At the transition-state theory on rev-vdW-DF2//r2SCAN+rVV10 level, the reaction O-Sn(NMe2)3* + H2O + H2O → O-Sn(NMe2)2(OH)* + HNMe2 + H2O (co-reactant's ligand exchange; following O-H* + Sn(NMe2)4 → O-Sn(NMe2)3* + HNMe2; the grafted Sn is bonded to one O of the surface) on SiO2(101) surface (α-cristobalite) bearing 4.9 OH/nm² as single silanols (lateral cell area of 1.63 nm²) (remark: r2SCAN+rVV10 missed its lab check on barriers; the products lie above the transition state) shows a log k (base 10, s⁻¹) referenced to the adsorbed state, T = 100 °C of 10.9, a log k (base 10, s⁻¹) referenced to the adsorbed state, T = 200 °C of 11.0, a log k (base 10, s⁻¹) referenced to the adsorbed state, T = 300 °C of 11.1 and a log k (base 10, s⁻¹) referenced to the adsorbed state, T = 400 °C of 11.2.
At the transition-state theory on r2SCAN+rVV10 level, the reaction O-H* + SiHCl3 → O-SiHCl2* + HCl (first ligand exchange) on OH-covered a-InGaZnO4 with 6.9 OH sites per nm² (lateral cell size 1.16 nm²) (remark: this method missed its lab check on barriers; a higher saddle may lie on the way; one patch of a glass that a learned potential made; other bonds change too) shows a decadic logarithm of the unimolecular rate constant (s⁻¹) for reaction of the adsorbed complex at 100 °C of 5.4, a decadic logarithm of the unimolecular rate constant (s⁻¹) for reaction of the adsorbed complex at 200 °C of 7.0, a decadic logarithm of the unimolecular rate constant (s⁻¹) for reaction of the adsorbed complex at 300 °C of 8.1 and a decadic logarithm of the unimolecular rate constant (s⁻¹) for reaction of the adsorbed complex at 400 °C of 8.8.
According to transition-state theory on rev-vdW-DF2//r2SCAN+rVV10, the reaction AsH3(g) → AsH2* + H* (dissociative adsorption) at the two atoms of the upper terrace's last dimer (bare Si and bare Si) on clean Si(001)-2×1 with rebonded SB steps (4.73 nm² cell) (remark: r2SCAN+rVV10 missed its lab check on barriers; the steps were kept buckled, though a level form with spins is lower in some methods) has a log k (base 10, s⁻¹) referenced to the adsorbed state, T = 800 °C of 10.6 and a log k (base 10, s⁻¹) referenced to the adsorbed state, T = 1000 °C of 11.0.
According to transition-state theory on r2SCAN+rVV10, the reaction Si-H* + AlMe3 → Si-AlMe2* + CH4 (ligand exchange on a hydrogen-ended surface) on Si0.5Ge0.5(100)-(2×1), with one H on each dimer atom (1.22 nm² cell) (remark: not checked against measurements; one random arrangement of the alloy) has a log k (base 10, s⁻¹) referenced to the adsorbed state, T = 300 °C of 4.6 and a log k (base 10, s⁻¹) referenced to the adsorbed state, T = 400 °C of 5.8.
At the transition-state theory on RPBE//r2SCAN+rVV10 level, the reaction NH2* → NH* + H* (decomposition of an adsorbed fragment; the group's H moves to a surface Si atom that is two bonds from its site) at two neighbouring atoms of a step's edge (Si-NH2 and bare Si) on 4H-SiC(000-1) with bilayer-height steps and H termination away from the reaction site (lateral cell area of 2.62 nm²) (remark: r2SCAN+rVV10 missed its lab check on barriers) shows a log10[k(1100 °C)/s⁻¹] of 7.2, a log10[k(1350 °C)/s⁻¹] of 8.0 and a log10[k(1600 °C)/s⁻¹] of 8.7.
At the transition-state theory on rev-vdW-DF2//r2SCAN+rVV10 level, the reaction Ge2H6(g) → GeH3* + GeH3* (dissociative adsorption; GeH3 goes to the Ga atom and GeH3 to the Si atom) at the two atoms of one dimer (bare Si and bare Ga) on otherwise hydrogen-covered silicon (001)-(2×1) surface (lateral cell area of 2.36 nm²) (remark: r2SCAN+rVV10 missed its lab check on barriers) shows a log k (base 10, s⁻¹) referenced to the adsorbed state, T = 800 °C of 10.4 and a log k (base 10, s⁻¹) referenced to the adsorbed state, T = 1000 °C of 10.8.
According to transition-state theory on r2SCAN+rVV10, the etch step (*N)SiF3 + HF(g) + NH3(g) → *NH + NH3(g) + SiF4(g) (HF breaking the last Si-N back bond, with NH3 as the proton's relay; once the site has reacted with 2 HF) on (0001) surface of β-Si3N4 terminated by OH (6.0 nm⁻²) and NH (6.0 nm⁻²) (1.50 nm² slab model) (remark: this method missed its lab check on barriers; a lower adsorbed state, with the proton already passed, may exist; a proton is already shared or passed in the adsorbed state; the surface is metastable, as it has a lower form) has a decadic logarithm of the barrier-crossing rate constant in s⁻¹ from the adsorbed state at 25 °C of -6.6, a decadic logarithm of the barrier-crossing rate constant in s⁻¹ from the adsorbed state at 250 °C of 1.5 and a decadic logarithm of the barrier-crossing rate constant in s⁻¹ from the adsorbed state at 600 °C of 5.9.
At the transition-state theory on HSE06-D3(BJ)//r2SCAN+rVV10 level, the reaction PH3(g) → PH2* + H* (dissociative adsorption) at the two atoms of one dimer (bare Si and bare Si) on clean Si(001)-(2×1) with one Sb atom in the nearest equivalent top-layer site not bonded to the reaction site (lateral cell area of 2.36 nm²) (remark: r2SCAN+rVV10 missed its lab check on barriers; the adsorbed state is at another site) shows a log k (base 10, s⁻¹) referenced to the adsorbed state, T = 400 °C of 7.0, a log k (base 10, s⁻¹) referenced to the adsorbed state, T = 600 °C of 8.3, a log k (base 10, s⁻¹) referenced to the adsorbed state, T = 800 °C of 9.1 and a log k (base 10, s⁻¹) referenced to the adsorbed state, T = 1000 °C of 9.6.
According to transition-state theory on HSE06-D3(BJ)//r2SCAN+rVV10, the reaction Ga(C2H5)3(g) → Ga(C2H5)2* + C2H5* (dissociative adsorption; Ga(C2H5)2 goes to the P atom and C2H5 to the In atom) at two top atoms that surface each other across a trough (bare In and bare P) on clean InP (110) facet (lateral cell area of 1.47 nm²) (remark: r2SCAN+rVV10 missed its lab check on barriers) has a log k (base 10, s⁻¹) referenced to the adsorbed state, T = 400 °C of 11.3, a log k (base 10, s⁻¹) referenced to the adsorbed state, T = 550 °C of 11.6 and a log k (base 10, s⁻¹) referenced to the adsorbed state, T = 700 °C of 11.8.
According to transition-state theory on RPBE//r2SCAN+rVV10, the etch step *WF2 + *F → WF3(g) (the W is an adatom, and takes F from the terrace) on W(110) with 0.9 F/nm² on the terrace (A = 1.13 nm² per surface cell) (remark: not checked against measurements; a higher saddle may lie on the way; the products lie above the transition state) has a lg(k/s⁻¹) for passage over the barrier at 25 °C of 5.2, a lg(k/s⁻¹) for passage over the barrier at 250 °C of 8.6 and a lg(k/s⁻¹) for passage over the barrier at 600 °C of 10.4.